Relaxed structures from a DFT study of AlEt3 adsorbed on bare Al(111)

They can include metastable forms and reference structures, such as a clean host or a free molecule. Learned potentials proposed many of the starting structures, and made any amorphous part.

A slab (Al65C6H15), relaxed in r2SCAN+rVV10 with the first 32 atoms held:
86
Lattice="11.281 0 0 -5.6405 9.7697 0 0 0 28" pbc="T T F"
Al 0 1.628 5
Al 2.82 1.628 5
Al 5.641 1.628 5
Al 8.461 1.628 5
Al -1.41 4.071 5
Al 1.41 4.071 5
Al 4.23 4.071 5
Al 7.051 4.071 5
Al -2.82 6.513 5
Al 0 6.513 5
Al 2.82 6.513 5
Al 5.641 6.513 5
Al -4.23 8.956 5
Al -1.41 8.956 5
Al 1.41 8.956 5
Al 4.23 8.956 5
Al 1.41 0.814 7.303
Al 4.23 0.814 7.303
Al 7.051 0.814 7.303
Al 9.871 0.814 7.303
Al 0 3.257 7.303
Al 2.82 3.257 7.303
Al 5.641 3.257 7.303
Al 8.461 3.257 7.303
Al -1.41 5.699 7.303
Al 1.41 5.699 7.303
Al 4.23 5.699 7.303
Al 7.051 5.699 7.303
Al -2.82 8.141 7.303
Al 0 8.141 7.303
Al 2.82 8.141 7.303
Al 5.641 8.141 7.303
Al 5.628 0 9.603
Al 8.446 0.006 9.604
Al 1.41 2.452 9.606
Al 4.228 2.451 9.607
Al 7.035 2.453 9.617
Al 9.857 2.45 9.606
Al -0.016 4.897 9.613
Al 8.442 4.888 9.613
Al -1.416 7.338 9.603
Al 1.427 7.315 9.619
Al 4.204 7.301 9.647
Al 7.041 7.325 9.605
Al -2.82 9.767 9.616
Al 5.639 9.767 9.608
Al 2.826 4.922 9.658
Al 5.628 4.887 9.654
Al -0.001 1.636 11.928
Al 2.825 1.629 11.913
Al 5.637 1.626 11.933
Al 8.448 1.63 11.936
Al -1.425 4.08 11.943
Al 1.401 4.1 11.914
Al 7.046 4.063 11.94
Al -2.824 6.518 11.917
Al -0.015 6.523 11.907
Al -4.225 8.958 11.929
Al -1.42 8.962 11.935
Al 1.398 8.954 11.889
Al 4.224 8.952 11.899
Al 4.218 4.077 11.977
Al 5.639 6.514 11.964
Al 2.809 6.532 12.48
Al 4.475 5.496 14.426
H 1.589 6.472 14.509
H 2.453 2.819 14.578
H 2.252 8.829 14.61
H 7.702 5.574 14.749
C 2.651 6.689 14.687
H 6.105 7.545 14.848
H 4.925 3.046 15.103
C 2.82 8.118 15.214
H 3.861 8.445 15.195
C 5.864 6.598 15.34
C 4.202 3.796 15.443
C 2.813 3.171 15.55
H 2.822 5.987 15.527
C 7.146 5.824 15.659
H 2.066 3.881 15.92
H 2.797 2.31 16.224
H 6.937 4.88 16.169
H 2.46 8.207 16.242
H -3.456 6.396 16.299
H 5.365 6.875 16.282
H 4.547 4.088 16.448

A slab (Al65C6H15), relaxed in r2SCAN+rVV10 with the first 32 atoms held:
86
Lattice="11.281 0 0 -5.6405 9.7697 0 0 0 28" pbc="T T F"
Al 0 1.628 5
Al 2.82 1.628 5
Al 5.641 1.628 5
Al 8.461 1.628 5
Al -1.41 4.071 5
Al 1.41 4.071 5
Al 4.23 4.071 5
Al 7.051 4.071 5
Al -2.82 6.513 5
Al 0 6.513 5
Al 2.82 6.513 5
Al 5.641 6.513 5
Al -4.23 8.956 5
Al -1.41 8.956 5
Al 1.41 8.956 5
Al 4.23 8.956 5
Al 1.41 0.814 7.303
Al 4.23 0.814 7.303
Al 7.051 0.814 7.303
Al 9.871 0.814 7.303
Al 0 3.257 7.303
Al 2.82 3.257 7.303
Al 5.641 3.257 7.303
Al 8.461 3.257 7.303
Al -1.41 5.699 7.303
Al 1.41 5.699 7.303
Al 4.23 5.699 7.303
Al 7.051 5.699 7.303
Al -2.82 8.141 7.303
Al 0 8.141 7.303
Al 2.82 8.141 7.303
Al 5.641 8.141 7.303
Al 2.818 0.003 9.609
Al 11.273 0.009 9.609
Al 1.397 2.445 9.608
Al 4.212 2.448 9.608
Al 7.036 2.448 9.607
Al 9.863 2.448 9.614
Al -0.009 4.901 9.61
Al 2.808 4.895 9.605
Al 5.627 4.893 9.609
Al 8.451 4.89 9.61
Al -1.408 7.342 9.647
Al 1.39 7.341 9.643
Al 4.219 7.337 9.61
Al 7.041 7.337 9.603
Al -0.015 9.761 9.648
Al 2.802 9.768 9.611
Al -0.013 1.635 11.938
Al 2.8 1.639 11.93
Al 5.615 1.641 11.917
Al 8.45 1.636 11.919
Al -1.424 4.073 11.933
Al 1.398 4.075 11.91
Al 4.213 4.081 11.932
Al 7.035 4.078 11.937
Al -2.831 6.511 11.916
Al 2.816 6.529 11.914
Al 5.628 6.525 11.931
Al -4.245 8.968 11.916
Al 4.225 8.964 11.928
Al -0.012 6.521 12.02
Al -1.427 8.96 12.017
Al 1.393 8.973 12.02
H 6.873 1.525 14.537
H 2.103 5.47 14.529
H -3.338 7.618 14.53
Al 0.01 8.144 14.564
H 3.565 0.072 14.717
H -0.443 5.505 14.768
H 2.517 9.084 14.751
C 0.194 6.26 15.24
C -1.727 8.929 15.21
C 1.55 9.249 15.236
C 6.952 0.968 15.477
C 1.6 5.714 15.472
C -2.89 7.974 15.465
H 6.023 1.149 16.023
H 7.763 1.433 16.048
H 2.239 6.436 15.986
H -2.574 7.084 16.015
H -3.697 8.443 16.037
H 1.598 4.796 16.069
H -0.283 6.439 16.22
H 1.651 8.743 16.213
H -1.34 9.284 16.182

A slab (Al65C6H15), relaxed in r2SCAN+rVV10 with the first 32 atoms held:
86
Lattice="11.281 0 0 -5.6405 9.7697 0 0 0 28" pbc="T T F"
Al 0 1.628 5
Al 2.82 1.628 5
Al 5.641 1.628 5
Al 8.461 1.628 5
Al -1.41 4.071 5
Al 1.41 4.071 5
Al 4.23 4.071 5
Al 7.051 4.071 5
Al -2.82 6.513 5
Al 0 6.513 5
Al 2.82 6.513 5
Al 5.641 6.513 5
Al -4.23 8.956 5
Al -1.41 8.956 5
Al 1.41 8.956 5
Al 4.23 8.956 5
Al 1.41 0.814 7.303
Al 4.23 0.814 7.303
Al 7.051 0.814 7.303
Al 9.871 0.814 7.303
Al 0 3.257 7.303
Al 2.82 3.257 7.303
Al 5.641 3.257 7.303
Al 8.461 3.257 7.303
Al -1.41 5.699 7.303
Al 1.41 5.699 7.303
Al 4.23 5.699 7.303
Al 7.051 5.699 7.303
Al -2.82 8.141 7.303
Al 0 8.141 7.303
Al 2.82 8.141 7.303
Al 5.641 8.141 7.303
Al 2.811 0.016 9.609
Al 5.629 0.01 9.605
Al 8.447 0.008 9.609
Al 11.27 0.005 9.61
Al 1.412 2.457 9.646
Al 4.21 2.456 9.642
Al 7.039 2.451 9.61
Al 9.861 2.452 9.603
Al -0.002 4.888 9.609
Al 2.805 4.877 9.648
Al 5.622 4.883 9.61
Al 8.452 4.894 9.608
Al -1.423 7.329 9.607
Al 1.392 7.332 9.608
Al 4.215 7.332 9.607
Al 7.042 7.332 9.614
Al -0.013 1.627 11.917
Al 5.635 1.643 11.914
Al 8.448 1.64 11.931
Al -1.426 4.084 11.915
Al 7.044 4.079 11.927
Al -2.834 6.52 11.937
Al -0.021 6.525 11.929
Al 2.795 6.526 11.919
Al 5.629 6.52 11.918
Al -4.245 8.957 11.931
Al -1.424 8.96 11.908
Al 1.392 8.966 11.932
Al 4.214 8.962 11.938
Al 2.806 1.635 12.018
Al 1.392 4.077 12.017
Al 4.212 4.086 12.02
H 4.831 0.519 14.53
H -0.541 2.819 14.531
H 4.131 6.371 14.541
Al 2.819 3.256 14.561
H 5.352 4.122 14.749
H 0.781 5.012 14.708
H 2.286 0.632 14.765
C 2.946 1.367 15.238
C 1.104 4.09 15.204
C 4.39 4.315 15.236
C 4.334 0.776 15.472
C -0.086 3.17 15.464
C 4.198 5.81 15.48
H 4.994 1.478 15.988
H 0.205 2.276 16.022
H -0.88 3.666 16.031
H 3.277 6.018 16.03
H 5.025 6.249 16.048
H -1.338 9.628 16.068
H 2.474 1.561 16.218
H 4.477 3.804 16.211
H 1.503 4.438 16.174

A slab (Al65C6H15), relaxed in r2SCAN+rVV10 with the first 32 atoms held:
86
Lattice="11.281 0 0 -5.6405 9.7697 0 0 0 28" pbc="T T F"
Al 0 1.628 5
Al 2.82 1.628 5
Al 5.641 1.628 5
Al 8.461 1.628 5
Al -1.41 4.071 5
Al 1.41 4.071 5
Al 4.23 4.071 5
Al 7.051 4.071 5
Al -2.82 6.513 5
Al 0 6.513 5
Al 2.82 6.513 5
Al 5.641 6.513 5
Al -4.23 8.956 5
Al -1.41 8.956 5
Al 1.41 8.956 5
Al 4.23 8.956 5
Al 1.41 0.814 7.303
Al 4.23 0.814 7.303
Al 7.051 0.814 7.303
Al 9.871 0.814 7.303
Al 0 3.257 7.303
Al 2.82 3.257 7.303
Al 5.641 3.257 7.303
Al 8.461 3.257 7.303
Al -1.41 5.699 7.303
Al 1.41 5.699 7.303
Al 4.23 5.699 7.303
Al 7.051 5.699 7.303
Al -2.82 8.141 7.303
Al 0 8.141 7.303
Al 2.82 8.141 7.303
Al 5.641 8.141 7.303
Al 2.809 0.007 9.618
Al 5.627 0.003 9.607
Al 8.447 0.004 9.606
Al 11.27 0.006 9.612
Al 7.038 2.448 9.609
Al 9.858 2.447 9.609
Al 1.397 2.45 9.614
Al 4.22 2.456 9.608
Al -0.014 4.894 9.608
Al 2.818 4.901 9.641
Al 5.622 4.896 9.64
Al 8.447 4.889 9.603
Al -1.419 7.339 9.604
Al 1.408 7.327 9.607
Al 4.219 7.319 9.647
Al 7.033 7.329 9.609
Al -0.016 1.638 11.944
Al 2.805 1.637 11.932
Al 5.628 1.631 11.923
Al 8.442 1.634 11.935
Al -1.429 4.08 11.932
Al 1.387 4.079 11.925
Al 7.042 4.07 11.914
Al -2.831 6.524 11.904
Al -0.025 6.524 11.915
Al -4.242 8.966 11.937
Al -1.426 8.966 11.938
Al 1.389 8.963 11.915
Al 4.221 8.967 11.922
Al 4.215 4.081 11.994
Al 2.808 6.524 12.02
Al 5.629 6.524 12.012
H 1.682 6.543 14.447
Al 4.263 5.683 14.548
H 7.652 5.656 14.529
H 2.99 8.764 14.638
H 3.361 3.2 14.748
H 5.111 3.209 14.794
H 6.057 7.602 14.916
C 4.224 3.758 15.13
C 2.574 6.661 15.073
C 5.858 6.608 15.331
C 7.154 5.819 15.492
C 2.737 8.123 15.489
H 6.979 4.827 15.916
H 1.822 8.531 15.93
H 2.337 6.053 15.963
H -3.403 6.327 16.136
H 3.537 8.249 16.222
H 5.439 6.809 16.332
C 4.182 3.763 16.67
H 4.213 2.747 17.075
H 3.271 4.229 17.051
H 5.027 4.305 17.102

The free adsorbate (AlC6H15), relaxed in r2SCAN+rVV10:
22
AlC6H15
Al 0.002 0.002 0.026
C 1.614 -2.502 -0.021
C 0.185 -1.952 0.069
H 1.648 -3.594 0.029
H 2.098 -2.209 -0.956
H 2.243 -2.122 0.787
H -0.295 -2.313 0.99
H -0.434 -2.38 -0.73
C 1.354 2.653 -0.016
C 1.601 1.14 0.012
H 0.77 2.981 0.847
H 2.282 3.231 -0.015
H 0.791 2.952 -0.904
H 2.225 0.846 -0.843
H 2.215 0.877 0.884
C -2.969 -0.154 -0.058
C -1.784 0.817 0.021
H -2.944 -0.743 -0.978
H -2.961 -0.868 0.769
H -3.934 0.359 -0.032
H -1.873 1.441 0.921
H -1.835 1.541 -0.803

A slab (Al65C6H15), relaxed in rev-vdW-DF2 with the first 32 atoms held:
86
Lattice="11.4311 0 0 -5.7155 9.8996 0 0 0 28.3724" pbc="T T F"
Al 0 1.65 5.066
Al 2.857 1.65 5.066
Al 5.716 1.65 5.066
Al 8.573 1.65 5.066
Al -1.429 4.125 5.066
Al 1.429 4.125 5.066
Al 4.286 4.125 5.066
Al 7.145 4.125 5.066
Al -2.857 6.6 5.066
Al 0 6.6 5.066
Al 2.857 6.6 5.066
Al 5.716 6.6 5.066
Al -4.286 9.075 5.066
Al -1.429 9.075 5.066
Al 1.429 9.075 5.066
Al 4.286 9.075 5.066
Al 1.429 0.825 7.4
Al 4.286 0.825 7.4
Al 7.145 0.825 7.4
Al 10.002 0.825 7.4
Al 0 3.3 7.4
Al 2.858 3.3 7.4
Al 5.716 3.3 7.4
Al 8.573 3.3 7.4
Al -1.429 5.775 7.4
Al 1.429 5.775 7.4
Al 4.286 5.775 7.4
Al 7.145 5.775 7.4
Al -2.857 8.249 7.4
Al 0 8.249 7.4
Al 2.858 8.249 7.4
Al 5.716 8.249 7.4
Al -1.415 2.468 9.748
Al 1.435 2.464 9.74
Al 4.287 2.468 9.74
Al 7.151 2.469 9.739
Al -2.846 4.94 9.742
Al 2.867 4.948 9.734
Al 5.723 4.946 9.742
Al 0.012 4.953 9.738
Al -4.276 7.422 9.733
Al 4.297 7.423 9.741
Al -5.704 9.898 9.741
Al -2.841 9.891 9.735
Al 2.86 9.887 9.739
Al -1.405 7.428 9.773
Al 1.428 7.428 9.773
Al 0.003 9.878 9.775
Al 0.023 1.635 12.117
Al 2.872 1.638 12.105
Al 5.721 1.639 12.083
Al 8.597 1.636 12.089
Al -1.406 4.105 12.109
Al 1.453 4.108 12.08
Al 4.304 4.115 12.105
Al 7.165 4.109 12.112
Al -2.829 6.576 12.08
Al 2.888 6.599 12.08
Al 5.741 6.591 12.105
Al -4.265 9.066 12.085
Al 4.317 9.064 12.103
Al 0.027 6.585 12.185
Al -1.411 9.056 12.181
Al 1.445 9.071 12.185
H 6.815 1.493 14.718
H 2.242 5.673 14.707
H -3.23 7.539 14.711
Al 0.053 8.22 14.786
H -2.086 9.862 14.811
H -0.335 5.564 14.876
H 2.538 9.238 14.851
C 0.266 6.314 15.42
C -1.721 8.989 15.38
C 1.595 9.368 15.412
C -2.861 8.001 15.645
C 7.029 0.953 15.658
C 1.689 5.801 15.656
H 7.881 1.471 16.131
H -3.732 8.482 16.123
H 1.706 4.821 16.163
H 6.153 1.102 16.309
H 2.281 6.498 16.27
H -2.544 7.174 16.298
H -1.385 9.424 16.347
H -0.25 6.414 16.4
H 1.79 8.868 16.385

A slab (Al65C6H15), relaxed in vdW-DF2 with the first 32 atoms held:
86
Lattice="11.5698 0 0 -5.7849 10.0198 0 0 0 28.7168" pbc="T T F"
Al 0 1.67 5.128
Al 2.892 1.67 5.128
Al 5.785 1.67 5.128
Al 8.678 1.67 5.128
Al -1.446 4.175 5.128
Al 1.446 4.175 5.128
Al 4.338 4.175 5.128
Al 7.231 4.175 5.128
Al -2.892 6.68 5.128
Al 0 6.68 5.128
Al 2.892 6.68 5.128
Al 5.785 6.68 5.128
Al -4.338 9.185 5.128
Al -1.446 9.185 5.128
Al 1.446 9.185 5.128
Al 4.338 9.185 5.128
Al 1.446 0.835 7.49
Al 4.338 0.835 7.49
Al 7.231 0.835 7.49
Al 10.124 0.835 7.49
Al 0 3.34 7.49
Al 2.892 3.34 7.49
Al 5.785 3.34 7.49
Al 8.678 3.34 7.49
Al -1.446 5.845 7.49
Al 1.446 5.845 7.49
Al 4.338 5.845 7.49
Al 7.231 5.845 7.49
Al -2.892 8.349 7.49
Al 0 8.349 7.49
Al 2.892 8.349 7.49
Al 5.785 8.349 7.49
Al -1.415 2.492 9.875
Al 1.469 2.488 9.885
Al 4.357 2.494 9.874
Al 7.256 2.494 9.859
Al -2.868 4.993 9.87
Al 0.022 4.988 9.868
Al 2.919 4.989 9.863
Al 5.81 4.996 9.875
Al -4.319 7.503 9.874
Al -1.427 7.499 9.851
Al 1.469 7.502 9.861
Al 4.37 7.502 9.862
Al -5.76 10.007 9.884
Al -2.88 10.012 9.869
Al 0.022 10.009 9.857
Al 2.918 10.004 9.865
Al 8.717 1.648 12.25
Al 0.039 6.657 12.25
Al 2.937 6.657 12.233
Al -1.415 9.168 12.228
Al 0.039 1.647 12.311
Al 2.931 1.65 12.305
Al 5.823 1.649 12.255
Al -1.406 4.152 12.296
Al 1.488 4.153 12.288
Al 4.382 4.152 12.294
Al 7.275 4.153 12.279
Al -2.852 6.656 12.262
Al 5.829 6.655 12.293
Al -4.302 9.16 12.303
Al 1.48 9.159 12.271
Al 4.377 9.159 12.285
H 7.205 1.636 15.337
H 3.447 6.649 15.334
H 0.925 6.098 15.426
H -1.896 7.333 15.37
H 3.149 9.742 15.45
H -1.13 9.8 15.379
C 7.771 1.393 16.243
C 2.948 6.265 16.231
C 1.439 6.623 16.244
C -1.989 7.987 16.244
H -3.015 8.373 16.248
Al 0.979 8.56 16.159
C -0.932 9.123 16.223
H 8.623 2.081 16.283
H 3.121 5.183 16.254
C 2.427 9.926 16.259
H 7.124 1.628 17.093
H 3.469 6.697 17.09
H -1.875 7.352 17.127
H -1.063 9.759 17.111
H 0.976 6.217 17.157
H 2.997 9.724 17.179
